Calculated properties

Formula, Symmetry, System, Theory, Remark, Result
(110) zinc-blende aluminium nitride surface, -, 7.7 Å film, GGA-PBE, doubtful: it includes the strain energy of another functional's geometry, surface energy per unit area 2.31 J/m2
ordered NiAs0.5Sb0.5, "P-6m2, no. 187", "neutral As self-interstitial, 32-atom cell", GGA-PBEsol, -, D(E) averaged from about 0.4 eV below to about 0.4 eV above EF 0.538 states/eV per atom
(001) lacunar spinel V4GaS8 surface, "F-43m, no. 216", 9.7 Å film, GGA-PBE, -, vacuum work function 5.14 eV
MgZn5O6, P31m, "(10-10) surface, 9.9 Å film", PBE+D3(BJ), -, E_vac − E_VBM 6.32 eV
(100) ordered Si1.5Ge0.5C surface, "I-4m2, no. 119", 6.5 Å film, GGA-PBEsol, -, surface energy per unit area 1.35 J/m2
InGa2SbAs2, P3m1, "(11-20) surface, 4.3 Å film", AM05, -, E_vac − E_VBM 5.01 eV
Ti3CN2, "P-3m1, no. 164", -, GGA-PBE, -, lattice parameter a 3.025 Å; lattice constant c 7.409 Å
Ta6Ni16Si7, "Fm-3m, no. 225", "Ge dopant on a Si site (site 1 of 2), 1 in 7", GGA-PBEsol, -, substitution energy E_sub 1.18 eV
L12 Pd3Sn, Pm-3m, "(111) surface, 9.2 Å film", GGA-PBE, doubtful: it includes the strain energy of another functional's geometry, surface energy per unit area 1.10 J/m2
HfTa2Nb3N6, "Pm, no. 6", "neutral Nb vacancy (site 1 of 3), 24-atom cell", GGA-PBEsol, -, D(E) averaged from about 0.4 eV below to about 0.4 eV above EF 0.273 states/eV per atom
(001) CaGe surface, "Cmcm, no. 63", 11.8 Å film, SevenNet-0 (machine-learned potential), -, surface energy per unit area 0.68 J/m2
Hf3ZrO8, Pmm2, "V substituting for Hf (site 1 of 2), 1 in 6", B3LYP, -, calculated energy gap between occupied and unoccupied states 3.048 eV; max. atomic spin moment ms 0.951 Bohr magnetons